Calculated properties

r2SCAN run on Ru at the Σ9 (221)[1-10] symmetric tilt grain boundary in fcc Rh, substituting for Rh 0.6 Å from the boundary plane, one solute atom per 0.87 nm² (remark: this method missed its lab check) finished: segregation energy ΔE_seg from a bulk Rh substitutional site (negative if bound) = -0.01 eV